Simulation summary

1. Mo-for-W substitution at the CSL interface of tetragonal WSi2(110) and TiN(111) (Ti-terminated), most favorable segregation site, 1 solute per 0.71 nm², supercell with 4:9 surface cells, rotation angle 0.2°, in-plane strains in TiN of 1.2% and 0.4%: r2SCAN (remark: an idealized interface, with no sites tried inside the TiN) shortest Mo-Ti distance from the solute 2.53 Å, shortest Mo-Si distance from the solute 2.57 Å, shortest Mo-W distance from the solute 3.21 Å, net Bader charge of the Mo solute -0.13 e, Hirshfeld spin moment of the Mo solute 0.00 μ_B, atomic volume of the Mo solute (Voronoi) 14.4 Å^3